compound  space group  theory  remark  me* [mₑ]
Zr2Pt2GePb  R3m  PBEsol  -  0.91
BeAl2SiAs4  I-42m  r2SCAN  doubtful  0.33
MgBiO3  R-3  BEEF-vdW  -  0.71
Ba4SSe3  Cmmm  r2SCAN-L  doubtful  0.44
InSbTeO6  P312  r2SCAN  -  0.29
RbK3Ag4Se4  I4mm  r2SCAN  -  0.19
Ga3AlSbAs3  P3m1  HSE06  doubtful: the gap is so narrow that the bands may be inverted  0.06
ordered Mg0.5Zn0.5Se  Pmc21  r2SCAN  -  0.18